Calculated properties

crystal; system; method; Wiberg bond index of the Ge–O bond to the leaving group; IAO-derived charge of the germanium center [e]; IAO charge on the leaving O [e]
second transition state in the aqueous cleavage of the Ge-O bond of GeH3-OH by water; "3 further explicit waters, in pure water, associative path; at this point: Ge-O breaks and 2 H transfers"; ωB97M-V/SMD//B3LYP-D4; 0.31; 0.79; -0.72